Relaxed structures from a DFT study of Pt on Al's site in YAl3N4 (Cm)

They can include metastable forms and reference structures, such as a clean host or a free molecule. Learned potentials proposed many of the starting structures, and made any amorphous part.

A periodic cell (Al26N36PtY9, charge +1, atomic moments summing to 1.6 μB), relaxed in r2SCAN with forces of up to 0.28 eV/Å left:
72
Lattice="0 -9.8123 0 9.1326 0 5.0285 -8.6343 -4.9061 5.0669" pbc="T T T"
N 0.168 -8.132 1.295
N 0.139 -4.905 1.345
N 0.166 -1.673 1.296
Al 1.87 -8.152 2.019
Al 1.866 -1.657 2.022
Al 1.848 -4.903 2.081
Al -1.317 -8.085 2.378
Al -1.358 -4.904 2.435
Al -1.318 -1.722 2.38
N -1.134 -9.809 3.237
N 4.697 -8.165 3.429
N -1.242 -6.523 3.446
N 4.714 -4.907 3.43
N -1.24 -3.285 3.446
N 4.7 -1.647 3.429
N 1.271 -8.024 3.893
N 1.275 -1.782 3.899
N -4.584 -9.811 3.972
N -4.631 -6.532 3.966
N 1.288 -4.905 3.957
N -4.634 -3.281 3.968
Al -5.485 -11.45 4.493
Al -5.488 -8.174 4.493
Al 6.311 -8.18 4.463
Al 0.35 -6.472 4.495
Al -5.525 -4.909 4.474
Al 6.313 -4.907 4.464
Al 0.354 -3.339 4.494
Al 6.313 -1.633 4.462
Pt 0.38 -9.812 4.57
Y -2.629 -9.814 4.986
Y 3.189 -8.18 5.034
Y 3.224 -4.908 5.038
Y 3.192 -1.641 5.033
Y 9.127 0.001 5.026
Y -2.729 -13.089 5.069
Y -2.729 -6.539 5.069
N -2.551 -11.41 6.376
N 3.386 -9.816 6.377
N -2.553 -8.221 6.379
N 3.364 -6.554 6.372
N -2.568 -4.908 6.415
N 3.362 -3.264 6.378
N -5.798 -11.434 6.52
N -5.797 -8.186 6.519
N 6.043 -8.173 6.507
N 0.1 -6.543 6.526
N -5.824 -4.906 6.53
N 6.019 -4.905 6.493
N 0.099 -3.277 6.524
N 6.043 -1.64 6.508
N 0.157 -9.814 6.72
Al 5.083 -9.812 7.11
Al 5.062 -6.539 7.127
Al 5.061 -3.275 7.13
Al -0.876 -11.483 7.176
Al -0.876 -8.148 7.176
Al -0.868 -4.909 7.161
Al -4.034 -11.429 7.503
Al -4.036 -8.197 7.506
Al 1.899 -6.544 7.502
Al -4.05 -4.906 7.523
Al 1.895 -3.273 7.504
Al 1.969 -9.814 7.555
N 2.053 -11.456 8.491
N 2.052 -8.175 8.49
N 1.996 -4.909 8.48
N -1.443 -11.456 9.021
N -1.439 -8.17 9.024
N -1.438 -4.906 9.02
Y 0.516 -11.419 10.049
Y 0.519 -8.2 10.056

A periodic cell (Al26N36PtY9, charge +1, atomic moments summing to 3.2 μB), relaxed in r2SCAN with forces of up to 0.24 eV/Å left:
72
Lattice="0 -9.8123 0 9.1326 0 5.0285 -8.6343 -4.9061 5.0669" pbc="T T T"
Y -0.009 -9.815 0.027
N 0.189 -8.15 1.346
N 0.149 -4.91 1.337
N 0.187 -1.664 1.346
Al 1.931 -8.156 1.99
Al 1.929 -1.657 1.99
Al 1.864 -4.908 2.068
Al -1.342 -8.117 2.401
Al -1.356 -4.907 2.428
Al -1.343 -1.692 2.401
N -1.284 -9.811 3.265
N 4.678 -8.174 3.446
N -1.236 -6.527 3.438
N 4.72 -4.908 3.427
N -1.236 -3.285 3.435
N 4.679 -1.64 3.445
N 1.269 -8.038 3.83
N 1.27 -1.773 3.833
N 1.296 -4.906 3.943
N -4.586 -9.811 3.971
N 7.195 -6.558 3.966
N -4.631 -6.533 3.952
N -4.632 -3.277 3.952
N 7.197 -3.255 3.969
Al -5.482 -11.444 4.48
Al -5.484 -8.18 4.48
Al 6.301 -8.18 4.472
Al 0.351 -6.468 4.478
Al -5.516 -4.907 4.455
Al 6.32 -4.907 4.465
Al 0.351 -3.345 4.477
Al 6.302 -1.633 4.471
Pt 0.429 -9.811 4.577
Y 3.159 -11.432 5.042
Y -2.641 -9.813 5.035
Y 3.159 -8.19 5.041
Y 3.228 -4.908 5.033
Y -2.726 -6.538 5.062
Y -2.726 -3.279 5.06
N -2.553 -11.444 6.396
N 3.396 -9.811 6.396
N -2.553 -8.185 6.399
N 3.355 -6.557 6.367
N -2.556 -4.908 6.413
N 3.354 -3.256 6.366
N -5.779 -11.433 6.502
N -5.781 -8.193 6.502
N 6.037 -8.165 6.49
N 0.112 -6.545 6.511
N -5.79 -4.907 6.504
N 6.017 -4.905 6.488
N 0.112 -3.27 6.511
N 6.035 -1.646 6.49
N 0.129 -9.814 6.762
Al 5.103 -9.811 7.125
Al 5.06 -6.542 7.115
Al 5.059 -3.268 7.115
Al -0.877 -11.479 7.182
Al -0.876 -8.148 7.184
Al -0.857 -4.907 7.157
Al -4.031 -11.438 7.513
Al -4.032 -8.189 7.514
Al 1.894 -6.54 7.503
Al -4.032 -4.907 7.525
Al 1.893 -3.272 7.503
Al 1.95 -9.812 7.562
N 2.042 -11.457 8.497
N 2.042 -8.167 8.497
N 1.985 -4.906 8.49
N -1.434 -4.906 9.022
Y 0.514 -11.439 10.068
Y 0.517 -8.189 10.071

A periodic cell (Al26N36PtY9, charge +3), relaxed in r2SCAN with forces of up to 0.56 eV/Å left:
72
Lattice="0 -9.8123 0 9.1326 0 5.0285 -8.6343 -4.9061 5.0669" pbc="T T T"
Y -0.016 -0.106 0.015
N 0.139 -4.963 1.324
N 0.286 -1.827 1.336
N 0.187 -8.281 1.383
Al 2.085 -1.696 1.573
Al 1.94 -8.153 2.049
Al 1.859 -4.918 2.047
Al -1.351 -8.097 2.334
Al -1.323 -1.961 2.281
Al -1.367 -4.981 2.408
N -1.035 -10.063 3.162
N 4.766 -8.154 3.371
N -1.19 -6.6 3.436
N 4.725 -4.919 3.448
N -1.26 -3.387 3.494
N 4.542 -1.626 3.522
N -0.018 -10.41 3.865
N 1.556 -7.857 3.896
N 1.286 -4.844 3.944
N -4.654 -3.276 3.894
N -4.472 -9.849 3.964
N 7.228 -6.56 4.006
N -4.59 -6.526 3.984
N 7.129 -3.217 4.024
N 7.181 -0.034 3.978
Al -5.38 -8.222 4.438
Al 6.354 -8.188 4.434
Al -5.498 -4.891 4.398
Al -5.455 -11.439 4.489
Al 0.426 -6.5 4.454
Al 6.314 -4.918 4.498
Al 6.21 -1.64 4.525
Al 0.136 -3.639 4.666
Y 2.788 -11.4 4.931
Y -2.486 -9.751 5.002
Y 3.225 -4.919 5.036
Y -2.816 -13.049 5.091
Y -8.565 -11.539 5.061
Pt 0.604 -9.212 5.124
Y 3.409 -8.199 5.089
Y -2.675 -6.525 5.072
N 3.407 -9.961 6.35
N 3.321 -3.167 6.265
N -2.523 -11.353 6.366
N -2.586 -8.174 6.419
N 3.399 -6.534 6.408
N -2.538 -4.889 6.419
N -5.775 -11.442 6.481
N -5.72 -8.249 6.475
N 6.034 -8.22 6.503
N 0.117 -6.531 6.544
N -5.754 -4.906 6.473
N 6.015 -4.918 6.502
N 0.117 -3.235 6.534
N 6.09 -1.698 6.517
N 0.096 -9.755 7.033
Al 5.106 -9.913 7.113
Al 5.022 -3.261 7.068
Al -0.889 -11.429 7.241
Al 5.082 -6.531 7.154
Al -0.872 -4.926 7.209
Al -0.953 -8.104 7.269
Al -4.023 -11.405 7.491
Al 1.925 -6.552 7.506
Al -4.015 -4.917 7.544
Al 1.952 -3.259 7.521
Al 2.011 -9.836 7.597
Al -4.036 -8.197 7.557
N 2.081 -11.462 8.522
N 2.151 -8.182 8.492
N 1.985 -4.902 8.487
Y 0.527 -8.312 9.959

A periodic cell (Al26N36PtY9, charge -1), relaxed in r2SCAN with forces of up to 0.17 eV/Å left:
72
Lattice="0 -9.8123 0 9.1326 0 5.0285 -8.6343 -4.9061 5.0669" pbc="T T T"
Y -0.008 -9.788 0.032
N 0.141 -8.037 1.21
N 0.133 -4.885 1.323
N 0.182 -1.696 1.288
Al 1.83 -8.099 1.992
Al 1.913 -1.698 2.001
Al 1.839 -4.908 2.072
Al -1.345 -8.028 2.332
Al -1.34 -1.656 2.346
Al -1.349 -4.866 2.438
N -1.235 -9.707 3.113
N -1.293 -6.477 3.443
N -1.21 -3.223 3.446
N 4.688 -1.632 3.422
N 4.62 -8.186 3.473
N 4.688 -4.9 3.458
N 1.2 -7.971 3.789
Pt 0.65 -10.021 3.937
N 1.493 -1.981 3.865
N -4.451 -9.811 4.037
N 7.18 -9.801 3.992
N 7.082 -6.583 4.031
N -4.616 -6.524 3.963
N 1.24 -4.937 3.956
N -4.59 -3.291 3.994
N 7.124 -3.23 4.043
Al -5.422 -11.434 4.527
Al -5.429 -8.198 4.512
Al 6.237 -8.187 4.521
Al 0.316 -6.503 4.466
Al -5.511 -4.907 4.484
Al 6.274 -4.899 4.51
Al 0.388 -3.339 4.52
Al 6.287 -1.612 4.484
Y -2.397 -9.814 5.021
Y 3.018 -8.229 5.026
Y 3.162 -4.92 5.031
Y -2.686 -13.085 5.087
Y 3.275 -11.457 5.125
Y -2.732 -6.55 5.097
N -2.567 -11.434 6.416
N -2.541 -8.219 6.416
N 3.337 -6.574 6.351
N -2.573 -4.904 6.44
N 3.366 -3.319 6.415
N -5.776 -11.414 6.522
N 3.366 -9.796 6.453
N -5.759 -8.211 6.491
N 5.999 -8.145 6.507
N -5.822 -4.898 6.48
N 6.01 -4.895 6.523
N 5.986 -1.631 6.503
N 0.088 -6.561 6.573
N 0.098 -3.275 6.567
Al 5.037 -6.541 7.12
N 0.061 -9.832 7.185
Al 5.083 -9.775 7.169
Al -0.874 -4.914 7.196
Al 5.061 -3.288 7.156
Al -0.912 -11.442 7.269
Al -0.888 -8.203 7.274
Al -4.049 -11.435 7.534
Al -4.037 -8.203 7.514
Al 1.909 -6.558 7.529
Al -4.085 -4.895 7.524
Al 1.906 -3.277 7.542
Al 1.897 -9.823 7.596
N 2.139 -11.481 8.531
N 2.12 -8.166 8.536
N 1.997 -4.92 8.506
Y 0.481 -11.348 9.947
Y 0.509 -8.193 10.006

A periodic cell (Al26N36PtY9, charge -1, atomic moments summing to 1.6 μB), relaxed in r2SCAN with forces of up to 0.16 eV/Å left:
72
Lattice="0 -9.8123 0 9.1326 0 5.0285 -8.6343 -4.9061 5.0669" pbc="T T T"
Y -0.007 -9.814 0.034
N 0.164 -8.079 1.259
N 0.132 -4.908 1.329
N 0.159 -1.733 1.259
Al 1.878 -8.107 1.993
Al 1.874 -1.702 1.991
Al 1.84 -4.907 2.071
Al -1.349 -8.095 2.339
Al -1.353 -1.714 2.339
Al -1.349 -4.906 2.444
N -1.282 -9.81 3.096
N 4.65 -8.183 3.449
N -1.247 -3.273 3.449
N 4.651 -1.632 3.445
N -1.244 -6.537 3.452
N 4.693 -4.907 3.455
N 1.34 -7.889 3.822
N 1.329 -1.91 3.82
N -4.456 -9.811 4.039
Pt 0.712 -9.804 3.968
N 7.179 -9.813 3.993
N 7.104 -6.585 4.034
N -4.604 -6.525 3.972
N 1.243 -4.901 3.958
N -4.607 -3.289 3.973
N 7.107 -3.23 4.033
Al -5.426 -11.428 4.516
Al -5.427 -8.196 4.519
Al 6.257 -8.194 4.504
Al 0.356 -6.477 4.508
Al -5.51 -4.908 4.481
Al 6.278 -4.907 4.509
Al 0.351 -3.331 4.506
Al 6.258 -1.622 4.501
Y -2.409 -9.82 5.023
Y 3.171 -4.904 5.029
Y -2.715 -13.081 5.088
Y 3.139 -11.419 5.072
Y 3.144 -8.209 5.078
Y -2.715 -6.547 5.091
N -2.553 -11.429 6.415
N -2.551 -8.204 6.414
N 3.349 -6.535 6.379
N -2.572 -4.907 6.439
N 3.347 -3.278 6.378
N -5.767 -11.414 6.503
N 3.382 -9.816 6.467
N -5.768 -8.21 6.506
N 5.995 -8.156 6.5
N -5.817 -4.906 6.475
N 6.008 -4.906 6.524
N 5.992 -1.657 6.497
N 0.094 -6.549 6.568
N 0.092 -3.265 6.569
Al 5.048 -6.537 7.132
Al 5.045 -3.275 7.132
N 0.065 -9.816 7.171
Al 5.098 -9.812 7.171
Al -0.875 -4.908 7.2
Al -0.899 -11.434 7.269
Al -0.897 -8.196 7.268
Al -4.042 -11.43 7.522
Al -4.041 -8.198 7.521
Al 1.91 -6.546 7.536
Al -4.084 -4.906 7.522
Al 1.908 -3.268 7.536
Al 1.9 -9.815 7.601
N 2.125 -11.474 8.534
N 2.125 -8.154 8.534
N 1.997 -4.907 8.507
Y 0.493 -11.388 9.983
Y 0.495 -8.234 9.985

A periodic cell (Al26N36PtY9, charge -3), relaxed in r2SCAN with forces of up to 0.20 eV/Å left:
72
Lattice="0 -9.8123 0 9.1326 0 5.0285 -8.6343 -4.9061 5.0669" pbc="T T T"
Y -0.024 -9.813 0.087
N 0.145 -8.091 1.32
N 0.105 -4.908 1.302
N 0.143 -1.722 1.317
Al 1.867 -8.129 2.083
Al 1.815 -4.907 2.051
Al 1.864 -1.681 2.08
Al -1.441 -8.099 2.293
Al -1.443 -1.712 2.29
Al -1.364 -4.906 2.439
N -1.803 -9.811 2.822
N 4.683 -8.175 3.378
N -1.286 -6.554 3.434
N 4.697 -4.909 3.443
N -1.287 -3.257 3.43
N 4.681 -1.639 3.376
N 1.486 -7.747 3.871
N -4.621 -6.52 3.944
N 1.162 -4.9 3.91
N -4.623 -3.293 3.942
N 1.47 -2.041 3.869
N 7.185 -9.815 3.98
N 7.148 -6.568 3.997
N 7.148 -3.247 3.996
N -4.42 -9.811 4.118
Pt 1.094 -9.8 4.098
Al 6.267 -8.167 4.448
Al 6.264 -1.65 4.447
Al -5.418 -11.406 4.502
Al -5.419 -8.219 4.504
Al 0.35 -6.496 4.462
Al -5.534 -4.907 4.47
Al 6.29 -4.908 4.492
Al 0.348 -3.308 4.46
Y -2.199 -9.813 4.976
Y 3.086 -4.913 4.958
Y -2.742 -13.067 5.073
Y 3.25 -11.391 5.109
Y 3.257 -8.234 5.115
Y -2.74 -6.562 5.077
N -2.536 -11.409 6.385
N -2.536 -8.221 6.388
N 5.928 -8.04 6.367
N 3.309 -6.48 6.373
N -5.8 -4.908 6.431
N -2.567 -4.907 6.403
N 3.305 -3.335 6.366
N 5.927 -1.775 6.365
N -5.784 -11.417 6.484
N -5.786 -8.209 6.487
N 6.009 -4.906 6.504
N 3.513 -9.817 6.569
N 0.077 -6.539 6.573
N 0.077 -3.274 6.572
N 0.076 -9.816 7.093
Al 5.013 -6.502 7.091
Al 5.009 -3.311 7.088
Al -0.874 -11.436 7.243
Al 5.318 -9.813 7.248
Al -0.873 -8.194 7.242
Al -0.88 -4.907 7.184
Al -4.048 -11.418 7.473
Al -4.049 -8.211 7.475
Al 1.884 -6.534 7.52
Al -4.096 -4.906 7.482
Al 1.883 -3.279 7.519
Al 1.931 -9.814 7.556
N 2.114 -11.478 8.521
N 2.113 -8.15 8.521
N 1.954 -4.906 8.527
Y 0.517 -11.423 10.002
Y 0.517 -8.202 10.002

A periodic cell (Al26N36PtY9, charge -2, atomic moments summing to 0.9 μB), relaxed in r2SCAN with forces of up to 0.20 eV/Å left:
72
Lattice="0 -9.8123 0 9.1326 0 5.0285 -8.6343 -4.9061 5.0669" pbc="T T T"
Y -0.034 -9.812 0.084
N 0.155 -8.09 1.317
N 0.116 -4.908 1.308
N 0.153 -1.722 1.314
Al 1.889 -8.125 2.035
Al 1.884 -1.687 2.032
Al 1.826 -4.906 2.052
Al -1.43 -8.093 2.301
Al -1.431 -1.717 2.3
Al -1.356 -4.905 2.441
N -1.773 -9.811 2.848
N 4.66 -8.173 3.398
N -1.257 -6.548 3.443
N 4.707 -4.908 3.431
N -1.258 -3.261 3.442
N 4.658 -1.641 3.396
N 1.41 -7.835 3.861
N -4.619 -6.519 3.943
N 1.205 -4.902 3.928
N -4.62 -3.294 3.943
N 1.397 -1.958 3.859
Pt 1.018 -9.801 4.013
N 7.177 -9.814 3.98
N 7.146 -6.572 3.995
N 7.146 -3.244 3.994
N -4.446 -9.811 4.095
Al -5.42 -11.415 4.5
Al -5.422 -8.21 4.5
Al 6.261 -8.168 4.453
Al 0.354 -6.481 4.498
Al -5.531 -4.907 4.469
Al 6.295 -4.908 4.485
Al 0.354 -3.325 4.496
Al 6.259 -1.648 4.452
Y -2.296 -9.814 4.978
Y 3.136 -4.911 4.971
Y -2.738 -13.077 5.071
Y 3.235 -11.397 5.121
Y 3.243 -8.23 5.126
Y -2.736 -6.554 5.073
N -2.536 -11.42 6.383
N -2.536 -8.21 6.384
N 5.939 -8.046 6.381
N 3.313 -6.489 6.372
N -5.796 -4.909 6.437
N -2.568 -4.908 6.413
N 3.309 -3.325 6.367
N 5.94 -1.767 6.379
N -5.78 -11.419 6.491
N 3.509 -9.817 6.541
N -5.781 -8.206 6.492
N 6.012 -4.905 6.503
N 0.086 -6.54 6.563
N 0.086 -3.274 6.562
N 0.085 -9.816 7.083
Al 5.022 -6.504 7.096
Al 5.018 -3.306 7.094
Al -0.875 -11.432 7.24
Al 5.328 -9.813 7.234
Al -0.875 -8.197 7.239
Al -0.881 -4.908 7.188
Al -4.038 -11.421 7.478
Al -4.038 -8.207 7.479
Al 1.885 -6.53 7.525
Al -4.089 -4.907 7.493
Al 1.885 -3.282 7.524
Al 1.93 -9.816 7.572
N 2.117 -11.476 8.518
N 2.115 -8.153 8.515
N 1.954 -4.906 8.528
Y 0.515 -11.418 10
Y 0.515 -8.207 10.001

A periodic cell (Al26N36PtY9, atomic moments summing to 0.8 μB), relaxed in r2SCAN with forces of up to 0.18 eV/Å left:
72
Lattice="0 -9.8123 0 9.1326 0 5.0285 -8.6343 -4.9061 5.0669" pbc="T T T"
Y -0.008 -9.811 0.029
N 0.16 -8.073 1.257
N 0.14 -4.904 1.332
N 0.164 -1.724 1.275
Al 1.875 -8.108 1.976
Al 1.886 -1.701 1.983
Al 1.845 -4.907 2.076
Al -1.363 -8.055 2.314
Al -1.368 -1.737 2.313
Al -1.337 -4.9 2.446
N -1.274 -9.794 3.075
N 4.663 -1.636 3.44
N 4.651 -8.181 3.453
N -1.236 -6.532 3.453
N 4.702 -4.907 3.458
N -1.223 -3.26 3.451
N 1.285 -7.984 3.839
Pt 0.538 -9.828 3.94
N 1.331 -1.831 3.857
N -4.471 -9.812 4.023
N 7.183 -9.812 3.989
N 7.111 -6.584 4.029
N -4.606 -6.524 3.983
N 1.258 -4.908 3.969
N -4.602 -3.29 3.989
N 7.124 -3.232 4.032
Al -5.43 -11.435 4.518
Al -5.432 -8.193 4.518
Al 6.265 -8.192 4.496
Al 0.347 -6.481 4.524
Al -5.509 -4.907 4.488
Al 6.29 -4.906 4.508
Al 0.363 -3.326 4.527
Al 6.275 -1.621 4.484
Y -2.443 -9.816 5.027
Y 3.193 -4.911 5.038
Y -2.704 -13.086 5.09
Y 3.201 -11.456 5.09
Y 3.158 -8.176 5.076
Y -2.712 -6.548 5.094
N -2.555 -11.427 6.411
N 3.352 -9.809 6.422
N -2.549 -8.211 6.412
N 3.359 -6.537 6.386
N -2.571 -4.908 6.442
N 3.359 -3.292 6.396
N -5.771 -11.417 6.52
N -5.769 -8.208 6.515
N 5.988 -8.158 6.504
N -5.83 -4.905 6.5
N 6.018 -4.904 6.533
N 5.982 -1.648 6.499
N 0.099 -6.551 6.561
N 0.098 -3.267 6.561
N 0.07 -9.82 7.137
Al 5.053 -6.529 7.147
Al 5.07 -9.804 7.159
Al -0.871 -4.908 7.196
Al 5.053 -3.288 7.152
Al -0.897 -11.433 7.26
Al -0.889 -8.201 7.261
Al -4.035 -11.429 7.525
Al -4.034 -8.202 7.521
Al 1.91 -6.547 7.539
Al -4.077 -4.906 7.527
Al 1.906 -3.272 7.539
Al 1.893 -9.817 7.593
N 2.13 -11.473 8.524
N 2.127 -8.16 8.525
N 1.998 -4.91 8.51
Y 0.499 -11.38 9.975
Y 0.51 -8.227 9.991

A periodic cell (Al26N36PtY9, atomic moments summing to 2.4 μB), relaxed in r2SCAN with forces of up to 0.18 eV/Å left:
72
Lattice="0 -9.8123 0 9.1326 0 5.0285 -8.6343 -4.9061 5.0669" pbc="T T T"
Y 0.001 -9.813 0.006
N 0.162 -8.148 1.315
N 0.145 -4.907 1.345
N 0.16 -1.661 1.315
Al 1.876 -8.153 2.034
Al 1.872 -1.658 2.036
Al 1.854 -4.906 2.078
Al -1.332 -8.129 2.405
Al -1.347 -4.906 2.444
Al -1.334 -1.681 2.405
N -1.288 -9.811 3.274
N 4.699 -8.176 3.435
N -1.232 -6.532 3.441
N 4.708 -4.907 3.439
N -1.231 -3.278 3.439
N 4.699 -1.636 3.434
N 1.348 -8.003 3.872
N 1.282 -4.905 3.949
N 1.347 -1.807 3.874
N -4.59 -9.812 3.987
N 7.183 -6.555 3.978
N -4.625 -6.533 3.97
N -4.625 -3.279 3.97
N 7.184 -3.259 3.98
Al -5.485 -11.448 4.5
Al -5.487 -8.178 4.5
Al 6.305 -8.183 4.475
Al 0.376 -6.498 4.469
Al -5.518 -4.907 4.479
Al 6.308 -4.907 4.478
Al 0.377 -3.313 4.469
Al 6.305 -1.63 4.474
Pt 0.399 -9.804 4.634
Y -2.639 -9.813 5.037
Y 3.202 -4.906 5.038
Y -2.712 -13.081 5.065
Y 3.196 -11.436 5.051
Y 3.197 -8.194 5.051
Y -2.712 -6.549 5.066
N -2.558 -11.439 6.406
N 3.38 -9.814 6.421
N -2.56 -8.19 6.409
N 3.359 -6.546 6.381
N -2.564 -4.908 6.409
N 3.358 -3.27 6.382
N -5.792 -11.435 6.514
N -5.794 -8.189 6.513
N 6.026 -8.167 6.495
N 0.103 -6.545 6.529
N -5.813 -4.906 6.517
N 6.021 -4.906 6.504
N 0.102 -3.271 6.53
N 6.024 -1.645 6.494
N 0.109 -9.814 6.807
Al 5.09 -9.812 7.138
Al 5.06 -6.54 7.128
Al 5.059 -3.272 7.127
Al -0.883 -11.476 7.197
Al -0.883 -8.152 7.198
Al -0.864 -4.908 7.158
Al -4.043 -11.44 7.515
Al -4.045 -8.186 7.517
Al 1.894 -6.544 7.507
Al -4.048 -4.907 7.519
Al 1.893 -3.272 7.507
Al 1.94 -9.814 7.57
N 2.047 -11.464 8.51
N 2.046 -8.165 8.508
N 2 -4.908 8.486
N -1.434 -4.906 9.023
Y 0.508 -11.43 10.07
Y 0.51 -8.192 10.072

A periodic cell (Al26N36PtY9, charge +2, atomic moments summing to 0.8 μB), relaxed in r2SCAN with forces of up to 0.32 eV/Å left:
72
Lattice="0 -9.8123 0 9.1326 0 5.0285 -8.6343 -4.9061 5.0669" pbc="T T T"
N 0.167 -8.118 1.309
N 0.136 -4.885 1.34
N 0.165 -1.639 1.33
Al 1.893 -8.152 1.981
Al 1.88 -1.633 2.019
Al 1.847 -4.898 2.074
Al -1.329 -8.046 2.377
Al -1.363 -4.886 2.428
Al -1.323 -1.717 2.393
N -1.099 -9.764 3.286
N 4.702 -8.171 3.419
N -1.248 -6.499 3.443
N 4.719 -4.913 3.419
N 4.713 -1.66 3.412
N -1.23 -3.268 3.451
N -4.611 -9.813 3.949
N 1.24 -8.061 3.862
N 1.275 -1.738 3.944
N -4.65 -6.541 3.952
N 1.292 -4.9 3.952
N -4.643 -3.283 3.961
Al 6.323 -1.639 4.446
Al -5.498 -11.457 4.479
Al -5.505 -8.178 4.477
Al 6.316 -8.185 4.453
Al 0.334 -6.453 4.485
Al -5.532 -4.914 4.458
Al 6.319 -4.912 4.453
Al 0.351 -3.336 4.513
Pt 0.378 -9.774 4.583
Y -2.67 -9.836 4.981
Y 3.193 -8.168 5.007
Y 3.234 -4.902 5.033
Y 3.228 -1.642 5.029
Y -2.747 -6.554 5.058
Y -2.738 -3.301 5.059
N 3.382 -9.801 6.348
N -2.558 -11.429 6.362
N -2.556 -8.243 6.359
N 3.361 -6.558 6.361
N -2.563 -4.928 6.402
N 3.363 -3.263 6.374
N -5.799 -11.432 6.51
N -5.81 -8.178 6.515
N 6.048 -8.173 6.502
N 0.101 -6.558 6.503
N -5.815 -4.9 6.519
N 6.017 -4.901 6.484
N 0.097 -3.294 6.519
N 6.048 -1.63 6.509
N 0.147 -9.857 6.639
Al 5.081 -9.806 7.097
Al 5.057 -6.535 7.12
Al 5.058 -3.275 7.127
Al -0.892 -11.529 7.165
Al -0.89 -8.139 7.162
Al -0.867 -4.924 7.15
Al -4.034 -11.433 7.495
Al 1.988 -9.829 7.545
Al -4.037 -8.206 7.495
Al 1.89 -6.549 7.487
Al -4.037 -4.913 7.515
Al 1.889 -3.284 7.492
N 2.038 -11.463 8.476
N 2.024 -8.191 8.466
N 1.985 -4.919 8.472
N -1.435 -11.463 9.007
N -1.421 -8.181 9.009
N -1.436 -4.913 9.01
Y 0.487 -14.7 10.086
Y 0.514 -11.401 10.05
Y 0.524 -8.167 10.069

A periodic cell (Al26N36PtY9, charge +2, atomic moments summing to 2.5 μB), relaxed in r2SCAN with forces of up to 0.30 eV/Å left:
72
Lattice="0 -9.8123 0 9.1326 0 5.0285 -8.6343 -4.9061 5.0669" pbc="T T T"
Y -0.018 -9.815 0.035
N 0.193 -8.134 1.345
N 0.14 -4.911 1.344
N 0.192 -1.68 1.344
Al 1.928 -8.154 1.987
Al 1.925 -1.658 1.988
Al 1.857 -4.907 2.076
Al -1.335 -8.074 2.384
Al -1.37 -4.907 2.428
Al -1.336 -1.738 2.384
N -1.134 -9.813 3.224
N 4.678 -8.161 3.449
N 4.725 -4.907 3.43
N 4.679 -1.652 3.448
N -1.251 -6.519 3.453
N -1.249 -3.294 3.451
N 1.195 -8.05 3.863
N 1.198 -1.76 3.867
N -4.58 -9.811 3.967
N -4.64 -6.53 3.957
N 1.295 -4.905 3.955
N -4.641 -3.28 3.959
N 7.197 0 3.963
Al -5.482 -11.446 4.483
Pt 0.391 -9.813 4.541
Al -5.484 -8.177 4.484
Al 6.307 -8.177 4.468
Al 0.326 -6.444 4.508
Al -5.527 -4.907 4.459
Al 6.323 -4.907 4.461
Al 0.327 -3.368 4.506
Al 6.308 -1.637 4.467
Y 3.151 -11.445 5.036
Y -2.629 -9.813 4.99
Y 3.15 -8.179 5.035
Y 3.241 -4.907 5.04
Y -2.744 -13.093 5.075
Y -2.745 -6.533 5.076
N -2.544 -11.41 6.377
N 3.408 -9.812 6.368
N -2.545 -8.218 6.38
N 3.356 -6.562 6.368
N -2.562 -4.907 6.428
N 3.355 -3.251 6.37
N -5.783 -11.432 6.516
N -5.786 -8.192 6.515
N 6.051 -8.168 6.507
N 0.109 -6.538 6.517
N -5.8 -4.907 6.527
N 6.014 -4.905 6.486
N 0.109 -3.276 6.517
N 6.051 -1.644 6.506
N 0.19 -9.813 6.676
Al 5.099 -9.811 7.108
Al 5.058 -6.539 7.123
Al 5.057 -3.272 7.124
Al -0.87 -11.492 7.172
Al -0.869 -8.135 7.172
Al -0.863 -4.907 7.17
Al -4.024 -11.425 7.51
Al -4.026 -8.202 7.512
Al 1.896 -6.538 7.51
Al -4.035 -4.906 7.541
Al 1.894 -3.275 7.51
Al 1.988 -9.812 7.558
N 2.047 -11.449 8.491
N 2.047 -8.175 8.49
N 1.974 -4.907 8.498
N -1.429 -11.459 9.018
N -1.426 -8.167 9.021
Y 0.522 -11.431 10.059
Y 0.526 -8.198 10.063

A periodic cell (Al26N36PtY9, charge +1), relaxed in r2SCAN with forces of up to 0.20 eV/Å left:
72
Lattice="0 -9.8123 0 9.1326 0 5.0285 -8.6343 -4.9061 5.0669" pbc="T T T"
Y 0.072 -9.816 0.133
N 0.103 -8.107 1.379
N 0.111 -4.909 1.441
N 0.103 -1.711 1.383
Al 1.811 -8.106 2.094
Al 1.828 -4.907 2.141
Al 1.812 -1.707 2.095
Al -1.354 -8.126 2.522
Al -1.387 -4.907 2.541
Al -1.356 -1.688 2.524
N -1.153 -9.812 3.402
N 4.751 -4.908 3.441
N 4.949 -1.874 3.448
N 4.945 -7.939 3.45
N -1.333 -6.525 3.597
N -1.334 -3.289 3.598
N -4.6 -9.809 3.919
N -4.636 -6.558 3.915
N -4.636 -3.248 3.915
N 1.306 -8.149 3.961
N 1.264 -4.906 4.005
N 1.309 -1.663 3.963
Al -5.482 -11.43 4.425
Al -5.482 -8.19 4.426
Al -5.49 -4.905 4.418
Al 0.435 -9.814 4.457
Al 0.359 -6.542 4.502
Al 6.379 -4.905 4.476
Al 0.359 -3.271 4.505
Al 6.455 -8.031 4.571
Al 6.457 -1.782 4.57
Y 3.314 -8.17 4.924
Y 3.318 -1.643 4.922
Y -2.652 -9.818 4.963
Y 3.226 -4.907 5.042
Y -8.532 -11.398 5.078
Y -8.529 -8.231 5.079
Y -2.864 -13.237 5.31
Y -2.86 -6.393 5.311
N -4.55 -4.905 6.244
N -2.557 -11.446 6.337
N 3.395 -9.814 6.284
N -2.556 -8.187 6.335
N 3.387 -6.582 6.34
N 3.386 -3.231 6.341
N -6.066 -4.905 6.402
N -5.817 -11.425 6.52
N 0.122 -9.813 6.472
N -5.815 -8.2 6.521
N 6.064 -8.161 6.507
N 0.11 -6.565 6.52
N 6.029 -4.904 6.496
N 0.112 -3.25 6.522
N 6.065 -1.651 6.508
Al -0.842 -11.421 7.126
Al 5.083 -9.812 7.084
Al -0.841 -8.207 7.126
Al 5.087 -6.548 7.122
Al 5.087 -3.261 7.124
Al 1.916 -9.812 7.42
Al -0.331 -4.908 7.365
Al -4.03 -11.354 7.461
Al -4.028 -8.275 7.462
Al 1.933 -6.61 7.459
Al 1.932 -3.199 7.459
Pt -3.202 -4.904 7.788
N 2.043 -11.413 8.444
N 2.044 -8.209 8.443
N 1.828 -4.905 8.357
N -1.295 -11.385 9.01
N -1.293 -8.239 9.01
N -1.39 -4.906 9.05
